| Formula | Space group | Method | Remark | Result |
|---|---|---|---|---|
| MgCN$_2$ | #166 | LDA | - | hole conductivity effective mass (directional harmonic mean) 1.263 m_0 |
| YGa$_4$AlAs$_6$ | #156 | r2SCAN | without LO-TO splitting | highest-frequency Γ mode without LO–TO splitting 362 1/cm |